## Ag5InSn2 (Pmm2), 2 GPa
DFT-PBE results
lattice parameter along the a axis: 4.850 angstrom
b lattice parameter: 6.280 angstrom
lattice parameter c: 5.254 angstrom
theoretical density: 9.251 g cm⁻³
nearest-neighbor distance averaged over all atoms: 2.974 angstrom
smallest first-neighbour distance of indium: 2.968 angstrom

## TiSiGe (F222)
DFT-r2SCAN results
lattice parameter along the a axis: 4.909 angstrom
b lattice parameter: 8.426 angstrom
lattice parameter c: 8.645 angstrom
theoretical density: 5.519 g cm⁻³
nearest-neighbor distance averaged over all atoms: 2.580 angstrom